First-principles data

Rb$_{2}$Sr(TeO$_{3}$)$_{2}$ [R$\bar{3}$] was studied in PBEsol, Reuss's bound at 300 K, where its Reuss lower bound on the bulk modulus at T = 300 K from GGA-PBEsol equals 29.3 GPa.
rocksalt lanthanum monoselenide [Fm$\bar{3}$m] was studied in PBEsol, Reuss's bound at 300 K, where its Reuss lower bound on the bulk modulus at T = 300 K from GGA-PBEsol equals 74 GPa. Experiment gives LaSe (Fm-3m) a bulk modulus of 74 GPa.